Computed values

## initially bare tetragonal SrTiO3(001), TiO2-ended, after replacing 9.9 O per nm² by S, 1.21 nm² cell
r2SCAN+rVV10 results
remark: a rebuilt layer, which a real surface needn't reach; from a provisional projection
mean S-Sr ICOHP (added S bonded to 3 Sr and 2 Ti, with at least one of those over 0.6 Å above it): -0.81 eV
mean S-Sr bond order ICOBI (added S bonded to 3 Sr and 2 Ti, with at least one of those over 0.6 Å above it): 0.12
mean S-Ti ICOHP (added S bonded to 3 Sr and 2 Ti, with at least one of those over 0.6 Å above it): -2.83 eV
mean S-Ti bond order ICOBI (added S bonded to 3 Sr and 2 Ti, with at least one of those over 0.6 Å above it): 0.56